Formula	Symmetry	System	Functional	Remark	Result	observed
Tb<sub>3</sub>TlRb<sub>2</sub>S<sub>6</sub>	C2/m, no. 12	-	PBEsol	-	V/N 26.1 Å^3/atom	-
Al<sub>5</sub>Ru<sub>4</sub>Ge	Cmmm, no. 65	-	r²SCAN	-	DOS within ~0.2 eV of E<sub>F</sub> 0.194 states/eV per atom	-
half-Heusler PtErSb	-	-	PBEsol	-	DOS within ~0.4 eV of E<sub>F</sub> 1.818 states/eV per atom; spin polarization near the Fermi level -83.41 %; largest on-site spin moment 2.639 μB	-
SnGeCSi<sub>5</sub>	P222, no. 16	-	r²SCAN	-	DOS within ~0.2 eV of E<sub>F</sub> 0.097 states/eV per atom	-
GaBiO<sub>2</sub>S	P4mm, no. 99	-	PBEsol	without LO-TO splitting	highest Γ-point phonon frequency 510 cm^-1	-
Ni<sub>2</sub>La<sub>3</sub>	I4/mmm, no. 139	-	LDA	doubtful: it includes the strain energy of another functional's geometry	ΔH<sub>f</sub> -0.14 eV/atom	-
In<sub>2</sub>B<sub>2</sub>PAs<sub>3</sub>	Cm, no. 8	+0.75% isotropic strain within the (010) plane	r²SCAN	-	V/N 19.9 Å^3/atom	-
KCN<sub>5</sub>O<sub>2</sub>	Cc, no. 9	-	HSE03	-	calculated minimum direct band gap 4.051 eV	-
MnZrGe	I4/mmm, no. 139	under uniaxial strain of +0.75% in the [001] direction	BEEF-vdW	-	DOS within ~0.2 eV of E<sub>F</sub> 0.735 states/eV per atom; spin polarization near the Fermi level 3.54 %; largest on-site spin moment 2.212 μB; strain energy E<sub>s</sub> 0.556 meV atom⁻¹; σ<sub>uniaxial</sub> (tensile > 0) 1.373 GPa	-
body-centered cubic nickel	-	-	r2SCAN+rVV10	-	DOS within ~0.2 eV of E<sub>F</sub> 1.116 states/eV per atom; mean Fermi velocity ⟨v<sub>F</sub>⟩ 3.856 10⁵ m/s; spin polarization near the Fermi level -71.92 %; largest on-site spin moment 0.622 μB; energy relative to the face-centred cubic (fcc) structure 111.5 meV atom⁻¹	Ni (fcc, Fm-3m): ordered moment = 0.6 μB (for Ni, 0 K, neutron diffraction)
CuPdPtRu	F-43m, no. 216	-	PBEsol	-	softest optical mode frequency at q = 0 (negative if unstable) 120.2 cm^-1	-
CuNpSbO	P4/nmm, no. 129	+5.4% shear, axes [110] and [001]	PBEsol	-	DOS within ~0.2 eV of E<sub>F</sub> 1.522 states/eV per atom; spin polarization near the Fermi level 87.46 %; largest on-site spin moment 3.432 μB; strain energy E<sub>s</sub> 8.285 meV atom⁻¹; shearing stress 2.939 GPa	-
L12 PtFe<sub>3</sub>	-	under uniaxial strain of +3% in the [110] direction	PBEsol	-	mean Fermi velocity ⟨v<sub>F</sub>⟩ 3.205 10⁵ m/s; spin polarization near the Fermi level -53.95 %; largest on-site spin moment 2.740 μB; strain energy E<sub>s</sub> 3.171 meV atom⁻¹; σ<sub>uniaxial</sub> (tensile > 0) 1.852 GPa	unstrained PtFe3 (Cu3Au type, Pm-3m): ordered moment = 2.7 μB (for Fe, 4.2 K, atomically ordered)
MnNa<sub>2</sub>SiSe<sub>4</sub>	P-4, no. 81	+0.5% isotropic strain within the (100) plane	PBEsol	-	V/N 25.5 Å^3/atom	-
Cu<sub>3</sub>Tl<sub>2</sub>Se<sub>4</sub>	Fmmm, no. 69	-	LDA	doubtful: it includes the strain energy of another functional's geometry	ΔH<sub>f</sub> -0.09 eV/atom	-
Na<sub>6</sub>AsPS<sub>8</sub>	Pm, no. 6	under uniaxial strain of +1% in the [001] direction	r²SCAN	-	strain energy E<sub>s</sub> 0.162 meV atom⁻¹; σ<sub>uniaxial</sub> (tensile > 0) 0.200 GPa	-
zinc germanium arsenide (ZnGeAs<sub>2</sub>)	Fdd2, no. 43	-	HSE06	-	calculated band gap E<sub>g</sub> 1.05 eV	ZnGeAs2 (chalcopyrite, I-42d): band gap = 1.15 eV (300 K)
LuNaTe<sub>2</sub>	P6<sub>3</sub>/mmc, no. 194	-	r²SCAN	-	calculated minimum direct band gap 2.342 eV	-
AlAg<sub>6</sub>Co	P4/mmm, no. 123	+0.75% isotropic strain within the (001) plane	TM	-	net magnetic moment μ 0.00 μ_B/atom	-
Hf2GeSiO8	P2/m	-	r²SCAN	-	density ρ 7.725 g/cm³; average distance from each atom to its closest neighbor 1.886 Å; lattice parameter a 4.578 Å; cell parameter along the b axis 2.999 Å; lattice constant c 9.171 Å; lattice parameter β (conventional cell) 91.52 °	-
tin disulfide (SnS<sub>2</sub>)	R-3m, no. 166	+1.5% biaxial (10-10) strain at constant perpendicular cell length	r2SCAN+D3(BJ)	-	strain energy E<sub>s</sub> 2.650 meV atom⁻¹; mean in-plane stress σ<sub>∥</sub> (positive = tensile) 1.275 GPa	-
chalcopyrite copper aluminum ditelluride	-	-1.5% isotropic strain within the (001) plane	PBEsol	-	electron effective mass m* 0.11 m_0	-
SnCd<sub>4</sub>Se<sub>5</sub>	I4/mmm, no. 139	under uniaxial strain of +0.75% in the [110] direction	r²SCAN	-	mean transverse strain ε<sub>trans</sub> -0.199 %	-
zirconium monotelluride (ZrTe)	F-43m, no. 216	-	r²SCAN	-	DOS within ~0.2 eV of E<sub>F</sub> 1.719 states/eV per atom; mean Fermi velocity ⟨v<sub>F</sub>⟩ 2.462 10⁵ m/s; total energy with respect to the I41md structure 830.5 meV atom⁻¹	-